DFT results

At the DFT-r2SCAN level, rhombohedral SrPbSSe [R3m, #160] shows a hole mass (harmonic mean over directions) of 0.392 m_e.

According to r2SCAN+D3(BJ), rhombohedral SrAs2Sc2O7 [R32, #155] has a hole mass (harmonic mean over directions) of 1.989 m_e.

At the r2SCAN+rVV10 level, rhombohedral InSiTe3 [R-3, #148] shows a hole mass (harmonic mean over directions) of 0.603 m_e.

According to DFT-r2SCAN, rhombohedral Ti2Sn3C5 [R3m, #160] has a hole mass (harmonic mean over directions) of 0.423 m_e.